ωB97M-V/SMD//B3LYP-D4 with 12 explicit outer waters and a learned potential's vibrations run on aqueous conversion of [Cu(H2P2O7)(H2O)5] (octahedral, doublet, ligand bound by 1 phosphoryl O, protonated at phosphoryl O ×2) to [Cu(H2P2O7)(H2O)3] (square pyramidal, doublet, ligand bound by 2 phosphoryl O, protonated at phosphoryl O ×2), balanced by liquid water; ligand, in any protonation state: pyrophosphate (remark: not checked against measurements; unsure by about 10 kJ/mol) finished: standard Gibbs energy change at 25 °C = 21.0 kJ/mol